Crystal & Symmetry & Theory & Electron effective mass [m_e] \\
\hline
Cd4Pb2S3Se3 & P3m1 & PBEsol & 0.28 \\